| formula | symmetry | system | theory | ionization potential [eV] |
|---|---|---|---|---|
| Na2LiN3O6(010) surface | No. 44 | 5.1 Å thin film | r2SCAN+rVV10 | 5.3 |
| MoSSe | P-3m1 | sheet, 2 layers | PBE+D3(BJ) | 5.8 |